First-principles data

DFT (PBEsol) run on PdZn7 (Fm-3m), neutral O_i defect, 32-site supercell, μ_Pd at the Pd-rich limit finished: energy of formation = -1.05 eV
PET-OMAD-S (machine-learned potential) run on Ti2Pt2Cu2InAl (P-4m2), neutral Cu vacancy, 32-atom cell, from the pure elements finished: energy of formation = 0.10 eV
SOGGA11 run on Ba2TlNbO6 (R-3), neutral H_i defect, 30-atom supercell, referenced to the pure elements (remark: doubtful: it includes the strain energy of another functional's geometry) finished: energy of formation = 1.22 eV
MACE-MPA-0 (machine-learned potential) run on ordered Mg1.5Cd0.5SnO4 (C2/m), neutral v_O defect (next to 1 Cd, 1 Mg and 2 Sn), 28-atom supercell, referenced to the pure elements finished: energy of formation = 4.91 eV
DFT (r2SCAN) run on Pd6AuSn12 (R-3), neutral v_Pd defect, 38-atom supercell, referenced to the pure elements (remark: doubtful) finished: energy of formation = 1.48 eV
MACE-MPA-0 (machine-learned potential) run on InNiGe (F-43m), neutral In vacancy, 24-atom cell, from the pure elements finished: energy of formation = 1.38 eV
DFT (LDA) run on In6GaNAs6 (P1), neutral v_As defect (site 4 of 6), 42-atom supercell, referenced to the pure elements (remark: doubtful: it includes the strain energy of another functional's geometry) finished: energy of formation = 2.26 eV
DFT (PBEsol) run on VPt4Ni3 (I4/mmm), neutral H interstitial, 32-atom cell, from the pure elements finished: energy of formation = 0.06 eV